## Ti4SiN2 (Cmcm)
r²SCAN results
net magnetization: 0.00 μB/atom

## Cu2ZnAl (P3m1, no. 156)
GGA-PBEsol results
net magnetization: 0.00 μB/atom